Simulation summary

| crystal | space group | case | method | result |
|---|---|---|---|---|
| Ca3IrSn3 | P-1 | neutral N_i, calculated in a cell of 28 atoms | HSE06 | electronic DOS in a window of about ±0.4 eV centered on the Fermi energy 0.339 states/eV per atom |
| C2N2Nb3Zr | P4/mmm | - | r²SCAN | electronic DOS in a window of about ±0.4 eV centered on the Fermi energy 0.383 states/eV per atom |
| AsSc3Te | P21/m | Bi_Sc (12-fold site), on 1 of 18 sublattice sites | optB88-vdW | electronic DOS in a window of about ±0.4 eV centered on the Fermi energy 0.789 states/eV per atom |
| AuInSTe | Cm | - | HSE06 | electronic DOS in a window of about ±0.4 eV centered on the Fermi energy 0.209 states/eV per atom |
| Ca2Cu4Ga2La | C2/m | neutral V_Ca, calculated in a cell of 27 atoms | vdW-DF | electronic DOS in a window of about ±0.4 eV centered on the Fermi energy 0.586 states/eV per atom |
| Nb2Fe3Co | R-3m | Ga substituting for Co, 1 in 4 | OFR2 | electronic DOS in a window of about ±0.4 eV centered on the Fermi energy 1.245 states/eV per atom; spin polarization ratio near the Fermi energy 2.17 %; total magnetization of the cell 21.51 Bohr magnetons; maximum spin magnetic moment on a single atom 1.851 Bohr magnetons |
| Zr3GaN | Cmcm | - | r²SCAN-L | electronic DOS in a window of about ±0.4 eV centered on the Fermi energy 0.587 states/eV per atom |
| CoSn2Ta6 | P31m | - | r²SCAN | electronic DOS in a window of about ±0.4 eV centered on the Fermi energy 0.570 states/eV per atom |